DFT results

Within HSE, Ga4NP2As in Cm (+1.2% biaxial strain in the (001) plane) is found to have a calculated band gap E_g of 0.48 eV.